We ran optB88-vdW on trigonal PtSeTe (space group #156) ((10-10) in-plane biaxial strain of -3.6%) and found that its calculated band gap is 0.00 eV. We ran r²SCAN on hexagonal BeLa2Sb2Te (space group #187) (P = 3 GPa) and found that its volume is 36.2 Å³ per atom. When Hf2ZrTiO8 (space group P-42m) (-1.5% biaxial strain in the (001) plane, other dimensions held) is calculated with LDA, the mean in-plane stress, positive in tension is -9.874 GPa. We ran MACE-MPA-0 (machine-learned potential) on tetragonal scandium gallium aluminum phosphide ScGaAl2P4 (space group #123) ((001) in-plane biaxial strain of +3%) and found that its energy relative to the unstrained cell is 18.15 meV/atom and its mean in-plane stress, positive in tension is 5.100 GPa. We ran MACE-MPA-0 (machine-learned potential) on VNbC2 (space group P-6m2) and found that its formation energy is -0.35 eV per atom. We ran PBEsol on orthorhombic Pb-Sn compound PbSn (space group #22) ((100) in-plane biaxial strain of +0.5%) and found that its lattice constant a is 3.197 Å, its lattice constant b is 8.493 Å, its lattice constant c is 43.21 Å, its density is 9.228 g/cm³, its mean distance to the nearest neighbour is 3.104 Å and its shortest distance from Pb to its first shell of neighbours is 3.114 Å. We ran LDA on monoclinic Ti-Mo compound TiMo (space group #12) (ε_[001] = +1.5%, uniaxial) and found that its lattice constant a is 9.903 Å, its lattice constant b is 3.082 Å, its lattice constant c is 6.426 Å, its density is 7.832 g/cm³, its mean distance to the nearest neighbour is 2.636 Å and its shortest distance from Ti to its first shell of neighbours is 2.626 Å. When epsilon-CoSi is calculated with r²SCAN, the volume is 10.5 Å³ per atom. When coesite (O2Si) (space group #15) is calculated with PBEsol, the lattice constant a is 7.182 Å, the lattice constant b is 12.45 Å, the lattice constant c is 7.166 Å, the density is 2.864 g/cm³, the mean distance to the nearest neighbour is 1.619 Å and the β of the conventional cell is 119.6 °. As measured, it has a = 7.143, c = 12.36 Å (coesite, 296 K, monoclinic setting with gamma = 120 deg, X-ray diffraction, on the paper's own axes) and a density of 2270 kg/m³ (α tridymite). We ran PBEsol on trigonal scandium lutetium oxide ScLuO3 (space group #156) and found that its formation energy is -3.56 eV per atom. When rhombohedral AlInNSb (space group #160) (ε_[1-100] = -1.5%, uniaxial) is calculated with PBE, the lattice constant a is 3.903 Å, the lattice constant c is 19.94 Å, the density is 5.191 g/cm³, the mean distance to the nearest neighbour is 2.168 Å, the shortest distance from N to its first shell of neighbours is 1.866 Å and the longest distance from N to its first shell of neighbours is 1.866 Å. When B3InP4 (space group P-4m2) is calculated with PBEsol, the elastic constant C33 is 257.0 GPa, the elastic constant C44 is 92.27 GPa, the Poisson's ratio (Hill average) is 0.239, the Vickers hardness (empirical estimate) is 12.42 GPa, the longitudinal speed of sound in a polycrystal is 7.800 km/s and the transverse speed of sound in a polycrystal is 4.569 km/s.